Simulation summary

Crystal & Space group & Case & Method & Remark & Result \\
\hline
Rh$_3$W & P6$_3$/mmc, hexagonal & indium on the tungsten site, substituted fraction x = 1/6 & r²SCAN & doubtful: the average over energy may be far from the value at the Fermi level itself, and can even change the other way & density of states within about 0.4 eV of the Fermi level 0.694 states/eV per atom \\
Pd$_4$Rh$_2$La$_2$B & P4/mmm, tetragonal & indium on the palladium site (13-fold site), substituted fraction x = 1/16 & HSE06 & - & density of states within about 0.4 eV of the Fermi level 0.074 states/eV per atom \\
Mo$_3$Ti$_2$ & R$\bar{3}$m, rhombohedral & - & r²SCAN & - & density of states within about 0.4 eV of the Fermi level 0.977 states/eV per atom \\
Zn$_4$Ag$_5$Au$_2$ & C2/m, monoclinic & gallium on the zinc site (next to 7 Ag, 2 Au and 3 Zn), substituted fraction x = 1/12 & optB88-vdW & - & density of states within about 0.4 eV of the Fermi level 0.227 states/eV per atom \\
Cu$_2$Pd$_9$Cr & P4/mmm, tetragonal & neutral antisite palladium on the chromium sublattice, periodic cell with 48 atoms & r²SCAN & not the ground state & density of states within about 0.4 eV of the Fermi level 1.071 states/eV per atom; spin polarisation near the Fermi level 18.78 %; largest spin moment on one atom 3.431 μB \\
Ag$_2$MgBa$_2$ & P4/mbm, tetragonal & calcium on the magnesium site, substituted fraction x = 1/6 & HISS & - & density of states within about 0.4 eV of the Fermi level 0.607 states/eV per atom \\
La2Ni4AgP3 & P-4m2 & neutral Ni vacancy (site 1 of 3), 30-atom cell & HSE06 & - & density of states within about 0.4 eV of the Fermi level 0.327 states/eV per atom \\
Ni$_5$S$_7$O & Cm, monoclinic & - & HSE06 & - & density of states within about 0.4 eV of the Fermi level 0.345 states/eV per atom \\
WCa$_3$N$_3$ & P6$_3$/m, hexagonal & carbon on the nitrogen site, substituted fraction x = 1/12 & r²SCAN & - & density of states within about 0.4 eV of the Fermi level 0.350 states/eV per atom \\
NiRhLa$_2$B$_2$N$_2$ & P$\bar{4}$m2, tetragonal & neutral missing nitrogen atom, periodic cell with 32 atoms & HSE06 & - & density of states within about 0.4 eV of the Fermi level 0.251 states/eV per atom \\
SnGe$_2$ & Pmm2, orthorhombic & bismuth on the tin site (site 2 of 4), substituted fraction x = 1/8 & optB88-vdW & - & density of states within about 0.4 eV of the Fermi level 0.182 states/eV per atom \\
CuPtBa & P$\bar{6}$m2, hexagonal & neutral antisite platinum on the copper sublattice, periodic cell with 24 atoms & HSE12 & - & density of states within about 0.4 eV of the Fermi level 0.266 states/eV per atom \\
Cu$_8$PdSc$_3$ & P3m1, trigonal & neutral antisite palladium on the copper sublattice (site 3 of 4), periodic cell with 36 atoms & HSE06 & - & density of states within about 0.4 eV of the Fermi level 0.459 states/eV per atom \\
molybdenum diphosphide & Cmc2$_1$, orthorhombic & antimony on the phosphorus site (4-fold site), substituted fraction x = 1/24 & OFR2 & - & density of states within about 0.4 eV of the Fermi level 0.189 states/eV per atom \\
ZnAg$_4$Mg$_2$Ba & R$\bar{3}$m, rhombohedral & gold on the silver site (13-fold site), substituted fraction x = 1/16 & PBEsol & - & density of states within about 0.4 eV of the Fermi level 0.426 states/eV per atom \\
CoMg$_{15}$ & P$\bar{6}$m2, hexagonal & zinc on the magnesium site (site 5 of 5), substituted fraction x = 1/45 & PBEsol & doubtful & density of states within about 0.4 eV of the Fermi level 0.519 states/eV per atom; net spin moment of the cell 2.314 μB \\
Ni$_2$PdPt & R$\bar{3}$m, rhombohedral & cobalt on the nickel site (next to 9 Ni and 3 Pd), with 25% cobalt & N12 & - & density of states within about 0.4 eV of the Fermi level 1.453 states/eV per atom; spin polarisation near the Fermi level -43.28 %; net spin moment of the cell 4.066 μB; largest spin moment on one atom 1.767 μB \\
Ca2Pt2Ge & Fdd2 & neutral Ge vacancy, 30-atom cell & r²SCAN & - & density of states within about 0.4 eV of the Fermi level 0.352 states/eV per atom \\
TaZr$_2$Hf$_2$Se$_{10}$ & P$\bar{3}$m1, trigonal & neutral antisite tantalum on the zirconium sublattice, periodic cell with 45 atoms & HSE06+D3(BJ) & - & density of states within about 0.4 eV of the Fermi level 0.236 states/eV per atom \\
AuPd$_3$Ca$_2$Si$_4$ & P$\bar{4}$m2, tetragonal & neutral interstitial carbon atom, periodic cell with 30 atoms & PBEsol & - & density of states within about 0.4 eV of the Fermi level 0.418 states/eV per atom \\
NiFe$_4$Mn$_2$ & Imm2, orthorhombic & - & r²SCAN & - & density of states within about 0.4 eV of the Fermi level 0.703 states/eV per atom; spin polarisation near the Fermi level -56.82 %; largest spin moment on one atom 3.646 μB \\
Ge2Si5C & Cm & - & r²SCAN & - & density of states within about 0.4 eV of the Fermi level 0.055 states/eV per atom \\
AlLa$_2$Ge$_2$ & P4/mbm, tetragonal & neutral antisite aluminum on the germanium sublattice, periodic cell with 30 atoms & r²SCAN & - & density of states within about 0.4 eV of the Fermi level 0.448 states/eV per atom \\
AlPt$_6$Sc & P4/mmm, tetragonal & - & rev-vdW-DF2 & - & density of states within about 0.4 eV of the Fermi level 0.560 states/eV per atom \\
BiZnMg & - & neutral missing zinc atom in a sheet, periodic cell with 24 atoms & PBEsol & - & density of states within about 0.4 eV of the Fermi level 0.263 states/eV per atom \\
Pt2PdSi4 & R-3m & Ir substituting for Pt, 1 in 8 & r²SCAN & - & density of states within about 0.4 eV of the Fermi level 0.305 states/eV per atom \\
MgMo2Si2 & P4/mbm & neutral O interstitial, 30-atom cell & r²SCAN & - & density of states within about 0.4 eV of the Fermi level 0.271 states/eV per atom \\
PtTi$_2$Si$_2$ & P4/mbm, tetragonal & - & rev-vdW-DF2 & - & density of states within about 0.4 eV of the Fermi level 0.621 states/eV per atom \\
Fe$_4$Mn$_3$ & R3, rhombohedral & - & r²SCAN & doubtful: the cells may be in different spin or electronic states, so their differences needn't come from the stated change & density of states within about 0.4 eV of the Fermi level 0.936 states/eV per atom; spin polarisation near the Fermi level 44.21 %; largest spin moment on one atom 2.554 μB \\
Ti2Ir2CoCuAl2 & P-4m2 & neutral Co vacancy, 32-atom cell & PBEsol & - & density of states within about 0.4 eV of the Fermi level 0.525 states/eV per atom; spin polarisation near the Fermi level 10.99 %; net spin moment of the cell 2.038 μB; largest spin moment on one atom 0.997 μB \\
NiPd$_2$Fe & P2/m, monoclinic & - & EV93 & - & density of states within about 0.4 eV of the Fermi level 0.945 states/eV per atom; spin polarisation near the Fermi level -64.56 %; largest spin moment on one atom 3.084 μB \\
CmO & Fm-3m & - & LDA+U+SOC & not the ground state; doubtful & density of states within about 0.4 eV of the Fermi level 0.446 states/eV per atom \\